First-principles data

Calculations on a tetragonal FeNi(100) slab in P4/nmm, tetragonal (3.7 Å film) with vdW-DF-cx yield a vacuum work function of 4.1 eV.